rev-vdW-DF2 run on monoclinic Cd2HgO3 (Cc, No. 9) finished: enthalpy of mixing ΔH_mix from the C2/c end members HgO and CdO = 22.42 meV per atom